At the DD-r2SCANH with spin-orbit coupling level, GaTlF4 (Pnma, #62) shows a DD-r2SCANH minimum direct gap minus fundamental gap of 0.00 eV.
According to DD-r2SCANH, α-aluminium oxide (R-3c, #167) has a DD-r2SCANH minimum direct gap minus fundamental gap of 0.00 eV.
At the DD-r2SCANH with spin-orbit coupling level, Si5O25As6 (R-3, #148) shows a DD-r2SCANH minimum direct gap minus fundamental gap of 0.00 eV.
At the DD-r2SCANH level, Be3HCO3(OH) (P1, #1) shows a DD-r2SCANH minimum direct gap minus fundamental gap of 0.00 eV.
At the DD-r2SCANH with spin-orbit coupling level, Ag2TeCl6 (P-31m, #162) shows a DD-r2SCANH minimum direct gap minus fundamental gap of 0.20 eV.
According to DD-r2SCANH, Si2O7B2 (P-3, #147) has a DD-r2SCANH minimum direct gap minus fundamental gap of 0.10 eV.
At the DD-r2SCANH level, Ca3O2(OH)2 (R-3m) shows a DD-r2SCANH minimum direct gap minus fundamental gap of 0.00 eV.
According to DD-r2SCANH with spin-orbit coupling, TiYKO4 (Pnma, #62) has a DD-r2SCANH minimum direct gap minus fundamental gap of 0.12 eV.